With r2SCAN on HSE06 geometries, we obtain for a Sr–Nb defect pair (SrZr–NbZr) in m-ZrO2 (charge -2, spin 1/2, about C1 symmetry, nucleus: Sr with 7 O at 2.29 to 2.48 Å, part of the defect, 3.34 Å from the atom with the most spin) (remark: the isotropic part lacks core polarization) an isotropic ⁸⁷Sr hyperfine coupling a of -0.01 MHz and an axial ⁸⁷Sr hyperfine coupling b (A∥ = a + 2b) of -0.11 MHz.
With DFT-HSE06, we obtain for a Sr–Nb defect pair (SrHf–NbHf) in baddeleyite-type HfO2 (charge 0, spin 1/2, about C1 symmetry, nucleus: Sr with 7 O at 2.33 to 2.47 Å, part of the defect, 2.37 Å from the atom with the most spin) (remark: this charge is never the stable one; the isotropic part lacks core polarization) an isotropic ⁸⁷Sr hyperfine coupling a of -16.6 MHz and an axial ⁸⁷Sr hyperfine coupling b (A∥ = a + 2b) of -5.39 MHz.